Simulation summary

At the r2SCAN+rVV10 level, La/Cl co-substituted tetragonal Hf0.5Zr0.5O2 of space group P42/nmc, with La on 6.25% of cation sites and Cl on 3.12% of anion sites (zero external stress, random alloy modelled by one Hf15Zr15La2O62Cl2 SQS) (remark: this method missed its lab check; the tetragonal cell is distorted, and is tetragonal only on average) shows a one third of the trace of the static dielectric tensor at fixed strain of 31.4, a lowest principal static κ at fixed strain of 23.4, a median principal value of the static relative permittivity tensor, constant strain of 28.7 and a largest principal static relative permittivity ε^S of 42.0.
At the HSE06 ΔSCF level, a Si atom (bonded to 1 O at 1.61 Å, 1 Br at 2.23 Å and 2 Ge at 2.36 to 2.37 Å; bonded to the added Br; 0.4 Å into the Si0.75Ge0.25 from the Si0.75Ge0.25/SiO2 interface at the channel's lower face) at a Si dangling bond (backed by two Ge and one O) with added Br (charge 0; 0.6 Å into the amorphous SiO2 from the Si0.75Ge0.25/SiO2 interface at the channel's lower face) in a stack of HfO2/SiO2 on Si0.75Ge0.25(001) strained to Si (remark: atoms' shifts narrowly missed their lab check; one small model of the interface; the alloy is an ordered stand-in; the frozen core made Si's shifts 12% too large in test molecules) shows a shift in the silicon 2p core-electron binding energy from its mean inside the pristine Si0.75Ge0.25 of 1.70 eV.
According to HSE06 hybrid DFT, selenium incorporated on the oxygen sublattice (Se_{O}) in monoclinic hafnia (P21/c) (charge +3, spin 1/2, on the O site with 3 Hf at a mean 2.08 Å, about C1 symmetry, nucleus: O with 4 Hf at 2.15 to 2.32 Å, 2.94 Å from the atom with the most spin) (remark: this charge is never the stable one) has a ¹⁷O principal hyperfine coupling constant (smallest in magnitude) of -1.41 MHz, a ¹⁷O principal hyperfine coupling constant (middle by magnitude) of -1.55 MHz, a ¹⁷O A-tensor eigenvalue of largest magnitude of -8.74 MHz and a core spin-polarisation contribution to A_iso(¹⁷O) of 1.89 MHz.
According to HSE06 on r2SCAN geometries, an O atom (neighbours Zn at 1.95 Å (which has 5 O), In at 2.10 Å (6 O), In at 2.20 Å (5 O), In at 2.36 Å (6 O); 2.47 Å from the defect) at interstitial H (charge -1; as H on metal; nearest metals Zn at 2.0 Å, In at 2.0 Å, Zn at 2.0 Å, Zn at 2.3 Å and Zn at 3.1 Å) in amorphous oxide of In and Zn in the atomic ratio 2:1 (remark: such values missed their lab check; a learned potential made the glass; it may ionize in a larger cell; usually not the lowest form at this charge) has a C_Q (e²qQ/h) of ¹⁷O of 2.36 MHz and an asymmetry parameter η of the electric field gradient tensor of 0.82.